First-principles data

| formula | space group | system | method | remark | result |
|---|---|---|---|---|---|
| MoO2 | C2/m | - | PBEsol+DMFT | - | largest lasting moment of a d shell in the paramagnet 2.046 μB; largest instantaneous moment of a d shell 2.426 μB |
| CrPb | P2_1, no. 4 | - | PBEsol+DMFT | - | largest lasting moment of a d shell in the paramagnet 4.449 μB; largest instantaneous moment of a d shell 4.519 μB |
| Ca2Ni4AgP3 | P-4m2, no. 115 | - | PBEsol+DMFT | - | largest lasting moment of a d shell in the paramagnet 0.092 μB; largest instantaneous moment of a d shell 0.994 μB; mass enhancement of the quasiparticles 1.284 |
| cubic perovskite BaNbO3 | - | at 12 GPa | PBEsol+DMFT | - | largest lasting moment of a d shell in the paramagnet 0.140 μB; largest instantaneous moment of a d shell 1.479 μB; mass enhancement of the quasiparticles 1.200 |
| CrSn2 | P6_222, no. 180 | biaxially strained by +1.5% in the (0001) plane, cell otherwise fixed | PBEsol+DMFT | - | largest lasting moment of a d shell in the paramagnet 3.557 μB; largest instantaneous moment of a d shell 3.794 μB |
| CoNi2Ga3 | P4/mmm, no. 123 | - | PBEsol+DMFT | - | largest lasting moment of a d shell in the paramagnet 0.227 μB; largest instantaneous moment of a d shell 1.385 μB; mass enhancement of the quasiparticles 1.309 |
| HfFe2B2 | I4/mmm | +0.75% biaxial strain in the (001) plane | PBEsol+DMFT | - | largest lasting moment of a d shell in the paramagnet 0.750 μB; largest instantaneous moment of a d shell 1.878 μB; mass enhancement of the quasiparticles 1.891 |
| La2MnRu3As4 | P-4m2, no. 115 | - | PBEsol+DMFT | - | largest lasting moment of a d shell in the paramagnet 3.423 μB; largest instantaneous moment of a d shell 3.613 μB |
| Nb2W3Pt | Cmmm, no. 65 | - | PBEsol+DMFT | - | largest lasting moment of a d shell in the paramagnet 0.069 μB; largest instantaneous moment of a d shell 1.690 μB; mass enhancement of the quasiparticles 1.016 |
| Co2AgGe4 | R-3m | - | PBEsol+DMFT | - | largest lasting moment of a d shell in the paramagnet 0.091 μB; largest instantaneous moment of a d shell 1.337 μB; mass enhancement of the quasiparticles 1.175 |
| TaTcIrAl | P-43m, no. 215 | - | PBEsol+DMFT | - | largest lasting moment of a d shell in the paramagnet 0.000 μB; largest instantaneous moment of a d shell 1.592 μB; mass enhancement of the quasiparticles 1.029 |
| ScCoBC | Pmc2_1, no. 26 | - | PBEsol+DMFT | - | largest lasting moment of a d shell in the paramagnet 0.242 μB; largest instantaneous moment of a d shell 1.452 μB; mass enhancement of the quasiparticles 1.277 |
| NbCo3Te4 | P-43m, no. 215 | - | PBEsol+DMFT | - | largest lasting moment of a d shell in the paramagnet 0.501 μB; largest instantaneous moment of a d shell 1.733 μB |
| La2Rh4NiAs3 | P-4m2, no. 115 | - | PBEsol+DMFT | - | largest lasting moment of a d shell in the paramagnet 0.301 μB; largest instantaneous moment of a d shell 1.214 μB; mass enhancement of the quasiparticles 1.375 |
| Mo3Pt2Cu3 | R32 | - | PBEsol+DMFT | - | largest lasting moment of a d shell in the paramagnet 0.131 μB; largest instantaneous moment of a d shell 1.788 μB; mass enhancement of the quasiparticles 1.103 |
| LaCoIr | Imma, no. 74 | - | PBEsol+DMFT | - | largest lasting moment of a d shell in the paramagnet 0.505 μB; largest instantaneous moment of a d shell 1.550 μB; mass enhancement of the quasiparticles 1.602 |
| Pd3Sn | P6_3/mmc, no. 194 | - | PBEsol+DMFT | - | largest lasting moment of a d shell in the paramagnet 0.000 μB; largest instantaneous moment of a d shell 0.676 μB; mass enhancement of the quasiparticles 1.029 |
| RuNi3Cu4 | Cmm2, no. 35 | - | PBEsol+DMFT | - | largest lasting moment of a d shell in the paramagnet 0.441 μB; largest instantaneous moment of a d shell 1.518 μB; mass enhancement of the quasiparticles 1.777 |
| CrNi12Sn3 | P4/mmm, no. 123 | - | PBEsol+DMFT | - | largest lasting moment of a d shell in the paramagnet 2.175 μB; largest instantaneous moment of a d shell 2.855 μB |
| CaMgTi4O8 | Amm2 | - | PBEsol+DMFT | - | largest lasting moment of a d shell in the paramagnet 0.287 μB; largest instantaneous moment of a d shell 1.363 μB; mass enhancement of the quasiparticles 1.482 |
| FeCo5Al4 | P4/mmm, no. 123 | - | PBEsol+DMFT | - | largest lasting moment of a d shell in the paramagnet 2.512 μB; largest instantaneous moment of a d shell 2.740 μB |
| Sc2FeRuCo4C2 | I4/mmm, no. 139 | - | PBEsol+DMFT | - | largest lasting moment of a d shell in the paramagnet 0.779 μB; largest instantaneous moment of a d shell 1.854 μB; mass enhancement of the quasiparticles 1.914 |
| SrCaMn8As4 | P2/m, no. 10 | - | PBEsol+DMFT | doubtful: the result may owe much to the strain of another method's geometry | largest lasting moment of a d shell in the paramagnet 3.436 μB; largest instantaneous moment of a d shell 3.604 μB |
| FeCu2 | Fmmm, no. 69 | (001) biaxial strain, ε = +1.5% | PBEsol+DMFT | not the ground state | largest lasting moment of a d shell in the paramagnet 2.117 μB; largest instantaneous moment of a d shell 2.485 μB |